Computed values

[PBEsol on HSE06 bands + spin-orbit coupling] 3C-SiC in F-43m, +1.5% biaxial strain in the (110) plane: direction-averaged μe at 300 K = 1956 cm²/(V s), average in-plane electron mobility at 300 K (strain plane) = 2083 cm²/(V s), μe at 300 K (⊥ strained plane) = 1702 cm²/(V s), directionally averaged hole mobility at 300 K = 367.8 cm²/(V s), average hole mobility in the strained plane at 300 K = 165.6 cm²/(V s), hole mobility perpendicular to the strained plane at 300 K = 772.2 cm²/(V s) [measured: unstrained SiC (3C, F-43m): electron mobility = 1000 cm²/(V s) (low field), hole mobility = 40 cm²/(V s) (300 K, maximum)]
[PBEsol on HSE06 bands + spin-orbit coupling] rhombohedral ordered Sc0.5In0.5N in No. 166, +1.8% shear strain between [0001] and [1-100]: direction-averaged μe at 300 K = 124.8 cm²/(V s)
[PBEsol on HSE06 bands + spin-orbit coupling] CuPt-ordered In0.5Ga0.5P in No. 160: direction-averaged μe at 300 K = 2187 cm²/(V s), μe,ab (300 K) = 2395 cm²/(V s), electron mobility μe in the c direction at 300 K = 1771 cm²/(V s), directionally averaged hole mobility at 300 K = 219.8 cm²/(V s), basal-plane μp at 300 K = 283.4 cm²/(V s), c-axis hole mobility at 300 K = 92.65 cm²/(V s) [measured: In0.5Ga0.5P (alloy, F-43m): electron mobility = 3000 cm²/(V s) (2e+15 carriers per cm³, 300 K, undoped, n-type), hole mobility = 40 cm²/(V s) (1e+18 carriers per cm³, 300 K, p-type, Zn-doped)]
[PBEsol on HSE06 bands + spin-orbit coupling] trigonal H2CdO2 in No. 164: direction-averaged μe at 300 K = 103.2 cm²/(V s), μe,ab (300 K) = 115.3 cm²/(V s), electron mobility μe in the c direction at 300 K = 78.95 cm²/(V s), average in-plane electron mobility at 300 K (strain plane) = 115.3 cm²/(V s), μe at 300 K (⊥ strained plane) = 78.95 cm²/(V s)
[PBEsol on HSE06 bands + spin-orbit coupling] MgZnO2 in P-4m2, -1% biaxial strain in the (100) plane: direction-averaged μe at 300 K = 183.4 cm²/(V s), average in-plane electron mobility at 300 K (strain plane) = 178.6 cm²/(V s), μe at 300 K (⊥ strained plane) = 193.1 cm²/(V s)
[PBEsol on HSE06 bands + spin-orbit coupling] ScAlN2 in R-3m, +2.25% shear strain between [0001] and [11-20]: direction-averaged μe at 300 K = 512.0 cm²/(V s), directionally averaged hole mobility at 300 K = 317.5 cm²/(V s)
[PBEsol on HSE06 bands + spin-orbit coupling] GaBPSb in P3m1, +4.5% biaxial strain in the (0001) plane (remark: doubtful: the k-mesh, or the interpolation on it, may be too coarse): direction-averaged μe at 300 K = 671.9 cm²/(V s), average in-plane electron mobility at 300 K (strain plane) = 946.1 cm²/(V s), μe at 300 K (⊥ strained plane) = 123.6 cm²/(V s), directionally averaged hole mobility at 300 K = 974.2 cm²/(V s), average hole mobility in the strained plane at 300 K = 1188 cm²/(V s), hole mobility perpendicular to the strained plane at 300 K = 545.7 cm²/(V s)
[PBEsol on HSE06 bands + spin-orbit coupling] cubic zinc oxide in No. 216, +2.4% uniaxial strain along [110]: direction-averaged μe at 300 K = 315.0 cm²/(V s), μe along the stress axis at 300 K = 327.3 cm²/(V s), mean electron mobility transverse to the applied stress at 300 K = 308.9 cm²/(V s) [measured: unstrained ZnO (wurtzite, P63mc): electron mobility = 200 cm²/(V s) (bulk)]
[PBEsol on HSE06 bands + spin-orbit coupling] α-Zr2N2S, -1% biaxial strain in the (0001) plane: direction-averaged μe at 300 K = 223.7 cm²/(V s), average in-plane electron mobility at 300 K (strain plane) = 268.6 cm²/(V s), μe at 300 K (⊥ strained plane) = 133.9 cm²/(V s), directionally averaged hole mobility at 300 K = 221.2 cm²/(V s), average hole mobility in the strained plane at 300 K = 208.2 cm²/(V s), hole mobility perpendicular to the strained plane at 300 K = 247.1 cm²/(V s)
[PBEsol on HSE06 bands + spin-orbit coupling] rock-salt calcium selenide in No. 225: direction-averaged μe at 300 K = 74.58 cm²/(V s), μe along the stress axis at 300 K = 74.58 cm²/(V s), mean electron mobility transverse to the applied stress at 300 K = 74.58 cm²/(V s), directionally averaged hole mobility at 300 K = 45.04 cm²/(V s), 300 K mobility of holes in the loading direction = 45.04 cm²/(V s), mean transverse hole mobility μh (⊥ loading axis, T = 300 K) = 45.04 cm²/(V s)
[PBEsol on HSE06 bands + spin-orbit coupling] zinc-blende BeS in F-43m: direction-averaged μe at 300 K = 560.7 cm²/(V s), directionally averaged hole mobility at 300 K = 153.6 cm²/(V s)
[PBEsol on HSE06 bands + spin-orbit coupling] cubic indium phosphide in No. 216, at 4 GPa: direction-averaged μe at 300 K = 3185 cm²/(V s), directionally averaged hole mobility at 300 K = 198.1 cm²/(V s) [measured: InP (cubic, F-43m) at ambient pressure: hole mobility = 150 cm²/(V s) (300 K); InP (zincblende, F-43m) at ambient pressure: electron mobility = 0.47 m²/(V s) (293 K)]
[PBEsol on HSE06 bands + spin-orbit coupling] rhombohedral rubidium yttrium sulfide (RbYS2) in No. 166: direction-averaged μe at 300 K = 34.91 cm²/(V s), μe,ab (300 K) = 38.26 cm²/(V s), electron mobility μe in the c direction at 300 K = 28.22 cm²/(V s), average in-plane electron mobility at 300 K (strain plane) = 38.26 cm²/(V s), μe at 300 K (⊥ strained plane) = 28.22 cm²/(V s)
[PBEsol on HSE06 bands + spin-orbit coupling] zinc-blende boron phosphide, -3% uniaxial strain along [111]: direction-averaged μe at 300 K = 583.7 cm²/(V s), μe along the stress axis at 300 K = 330.8 cm²/(V s), mean electron mobility transverse to the applied stress at 300 K = 710.1 cm²/(V s), directionally averaged hole mobility at 300 K = 4197 cm²/(V s), 300 K mobility of holes in the loading direction = 7968 cm²/(V s), mean transverse hole mobility μh (⊥ loading axis, T = 300 K) = 2312 cm²/(V s) [measured: unstrained BP (adamantine, F-43m): hole mobility = 500 cm²/(V s) (300 K, Hall mobility); unstrained BP (zincblende, F-43m): electron mobility = 40 cm²/(V s) (300 K, approximate)]
[PBEsol on HSE06 bands + spin-orbit coupling] zinc-blende cadmium selenide in No. 216: direction-averaged μe at 300 K = 749.1 cm²/(V s), μe along the stress axis at 300 K = 749.1 cm²/(V s), mean electron mobility transverse to the applied stress at 300 K = 749.1 cm²/(V s), directionally averaged hole mobility at 300 K = 49.75 cm²/(V s), 300 K mobility of holes in the loading direction = 49.75 cm²/(V s), mean transverse hole mobility μh (⊥ loading axis, T = 300 K) = 49.75 cm²/(V s) [measured: electron mobility = 500 cm²/(V s) (β, single crystal, 300 K, largest measured, nearly pure), hole mobility = 10 cm²/(V s) (zincblende, intrinsic)]
[PBEsol on HSE06 bands + spin-orbit coupling] antifluorite magnesium silicide: direction-averaged μe at 300 K = 531.4 cm²/(V s), μe along the stress axis at 300 K = 531.4 cm²/(V s), mean electron mobility transverse to the applied stress at 300 K = 531.4 cm²/(V s), directionally averaged hole mobility at 300 K = 158.5 cm²/(V s), 300 K mobility of holes in the loading direction = 158.5 cm²/(V s), mean transverse hole mobility μh (⊥ loading axis, T = 300 K) = 158.5 cm²/(V s) [measured: electron mobility = 400 cm²/(V s) (antifluorite), hole mobility = 70 cm²/(V s) (antifluorite, 298 K)]